Simulation summary

With RPBE, we obtain for diffusion of the pair of substitutional W and a vacancy on Ta sites along the (11-21) twin boundary in WC-type TaN (remark: not checked against measurements; not relaxed in its magnetic state) a lowest-direction migration energy relative to bulk of -1.58 eV and a migration barrier in the easiest direction minus the bulk's, plus the segregation energy of -2.57 eV. With r2SCAN meta-GGA, we obtain for diffusion of the interstitial B along the Σ11 (113)[1-10] symmetric tilt grain boundary in fluorite CoSi2 (remark: not checked against measurements; a path might leave an antisite behind; the defect's lowest form includes an antisite, and might come apart; some host atoms leave their sites in the lowest form) a lowest-direction migration energy relative to bulk of -0.93 eV and a migration barrier in the easiest direction minus the bulk's, plus the segregation energy of -0.89 eV.